First-principles data

Q: What does r²SCAN ΔSCF on r²SCAN+rVV10 geometries give for a surface Al atom (bonded to 5 O; 0.9 Å below the surface's top heavy atom) of bare a-Al2O3 (remark: one small patch, and a learned potential made the glass; its calibration, in a metal, may not carry over)?
A: The binding energy Eb of the aluminum 2p3/2 level with respect to the vacuum level on a scale anchored to one measured peak is 79.80 eV.